At the r2SCAN level, a neutral vacancy on the Cl sublattice (site 4 of 6) in Ru2Cl3Br3 [Pm, #6] (supercell size: 32 atoms) (remark: doubtful) shows an electronic density of states near the Fermi level (within about 0.4 eV) of 0.525 states/eV per atom.